According to GGA-PBEsol, Co2PtNi [I4/mmm] has an electronic density of states near the Fermi level (within about 0.2 eV) of 1.089 states/eV per atom, a ⟨vF⟩ of 3.080 10⁵ m/s, a spin polarization ratio near the Fermi energy of -68.19 %, a shear modulus (VRH average) of 114.6 GPa, an E_Hill of 297.1 GPa and a C11 of 340.0 GPa.
According to r2SCAN+rVV10, a (001)-oriented surface of Co3Si (cobalt silicide) [Cmcm] (10.9 Å film) has an electronic density of states near the Fermi level (within about 0.2 eV) of 0.519 states/eV per atom and a maximum site-projected spin moment of 2.009 μ_B.
At the DFT-LDA level, a (100)-oriented surface of Au-Ag-In compound AuAg2In [I4/mmm] (8.2 Å film) (remark: doubtful) shows an electronic density of states near the Fermi level (within about 0.2 eV) of 0.395 states/eV per atom.
At the r2SCAN meta-GGA level, Ir3Ge (iridium germanide) [I4/mcm] shows an electronic density of states near the Fermi level (within about 0.2 eV) of 0.548 states/eV per atom.